According to r2SCAN+rVV10, InSiAs in Imm2 has a Pugh's ratio B/G of 1.82, a compressional wave velocity of 4.97 km s⁻¹, a vt of 2.80 km s⁻¹, a mean sound speed of 3.11 km s⁻¹, a TD of 317 K and a minimum lattice thermal conductivity of 0.69 W/(m K). According to r2SCAN+rVV10, Y5Al2Bi2 in No. 64 has a Vzz(Al) of 1.33 ×10²¹ V/m², a ηQ(Al) of 0.12, a magnitude of the Al quadrupole coupling constant of 4.70 MHz, a highest zero-field quadrupole resonance frequency of the Al nuclei of 1.41 MHz, a Vzz(Bi) of 4.62 ×10²¹ V/m² and a ηQ(Bi) of 0.03. At the r2SCAN meta-GGA level, AgPd3F9 in No. 15 shows a volume per atom of 15.5 Å^3/atom. According to r2SCAN meta-GGA, SrNiIr in No. 74 has a saturation magnetization of 0.070 T and a spin polarization P at the Fermi energy of -6 %. According to r2SCAN meta-GGA, Ba2Rh12Si7 in No. 174 has a D(EF) of 0.51 per eV per atom. According to r2SCAN meta-GGA, CsCd(CO3)2 in No. 15 has a dNN(C–O) of 1.27 Å, a dNN(Cd–O) of 2.25 Å and a dNN(Cs–O) of 3.02 Å. According to r2SCAN meta-GGA, SrBiRhO6 in No. 163 has a mean Bader charge on strontium atoms of 1.71 e, a mean Bader charge on bismuth atoms of 2.51 e, a mean Bader charge on rhodium atoms of 1.87 e and a mean Bader charge on oxygen atoms of -1.01 e. At the r2SCAN + SOC level, Ag2BeSiSe4 in I-4 shows a spin-splitting energy ΔE (VB) of 42 meV, a spin-splitting parameter α of the valence band of 0.47 eV Å and a spin-splitting energy ΔE (CB) of 0.00 meV. According to r2SCAN meta-GGA, NaZnInF4 in No. 11 has a mean Bader basin volume V_Bader of Na of 8.3 Å3, a mean Bader basin volume V_Bader of Zn of 14.3 Å3, a mean Bader basin volume V_Bader of In of 21.3 Å3 and a mean Bader basin volume V_Bader of F of 15.0 Å3. According to r2SCAN meta-GGA, RbInSiO4 in No. 159 has a mean Bader basin volume V_Bader of Rb of 26.0 Å3, a mean Bader basin volume V_Bader of In of 15.0 Å3, a mean Bader basin volume V_Bader of Si of 2.8 Å3 and a mean Bader basin volume V_Bader of O of 18.2 Å3. At the r2SCAN meta-GGA level, NaIF6 in R-3 shows a formation energy of -1.97 eV per atom. According to HSE06 hybrid DFT, NaReCl6 in No. 12 has a calculated direct band gap of 1.09 eV. At the r2SCAN meta-GGA level, ScZrPd14 in No. 123 shows a number of electrons in occupied 3d states per Sc atom of 1.6, a Sc 3d-band center vs. EF (occupied states) of -2.73 eV, a number of electrons in occupied 4d states per Zr atom of 2.7, a Zr 4d-band center vs. EF (occupied states) of -3.20 eV, a number of electrons in occupied 4d states per Pd atom of 9.3 and a Pd 4d-band center vs. EF (occupied states) of -2.63 eV. According to r2SCAN meta-GGA, TiVPt6 in P4/mmm has a second-order elastic constant C11 of 364 GPa, a second-order elastic constant C12 of 200 GPa, a second-order elastic constant C13 of 196 GPa, a second-order elastic constant C33 of 366 GPa, a second-order elastic constant C44 of 141 GPa and a second-order elastic constant C66 of 146 GPa. At the r2SCAN meta-GGA level, Y2Mg3In3 in No. 47 shows a reflectance at 450 nm of 59 %, a reflectance at 550 nm of 62 %, a reflectance at 633 nm of 60 % and a reflectance at 650 nm of 60 %. According to r2SCAN+rVV10 shifted to the HSE06 gap, LiTlReBr6 in No. 163 has a calculated blueshift of the absorption onset from the bandgap of 0.09 eV, a threshold energy for direct absorption of 10 per micrometer of 2.74 eV, an α_direct at λ = 589 nm of 0.00 per μm and an ideal solar cell efficiency η (thickness L = 0.5 μm, direct absorption) of 10.9 %.